compound, symmetry, theory, heat of formation [eV atom⁻¹], expt.
ReLa4Br5, C2/m, r²SCAN+rVV10, -1.54, -
Ti3VZn2, P4/mmm, r2SCAN, -0.18, -
AuHfSc, P4mm, r2SCAN, -0.51, -
MgHf3Ir4, R-3m, r2SCAN, -0.93, -
Al2Zr4CN, P-3m1, r2SCAN, -0.97, -
CaYNi2Ge4, Amm2, r2SCAN, -0.66, -
SiO2 (silicon(IV) oxide), P2_1/c, r2SCAN, -3.01, "SiO2 (α-quartz): formation enthalpy = -910.7 kJ/mol, or -3.146 eV/atom (298 K, assessed for consistency with phase equilibria)"
Ra4RhCl4, C2/m, r²SCAN+rVV10, -1.95, -
Ba5GeSi2, I4/mcm, r2SCAN, -0.52, -
BiHfSbO6, P-31c, r2SCAN, -2.20, -
Na2Mo2O7, P-1, r2SCAN, -2.16, Na2Mo2O7 (Cmce): formation enthalpy = -2245.1 kJ/mol (298 K)
ThPo2I2, C2/m, r²SCAN+rVV10, -1.05, -
Ir5Ba6O16, Cmce, r2SCAN, -1.92, -
ordered Zr0.5Ti0.5Br3, P-1, r²SCAN+U+rVV10, -1.54, -
C5H5F3N2O3, P2_1/c, r²SCAN+rVV10, -0.86, -
Sc3RuIr2, P-3m1, r2SCAN, -0.98, -
FeTb2C4, Ibam, r2SCAN, -0.35, -
MnAgSe2, P-3m1, r2SCAN, -0.51, -
Rh2ZnIn, P4/mmm, r2SCAN, -0.50, -
Co7La4Ge6, Im-3m, r2SCAN, -0.35, -
C20S2F14, C2/m, r²SCAN+rVV10, -0.77, -
CrCa2O4, Pna2_1, r²SCAN+U, -2.83, -
Al(SeO3)2·2H2O, P21/c, r²SCAN+rVV10, -1.28, -
GaCu5, P-62m, r2SCAN, -0.07, -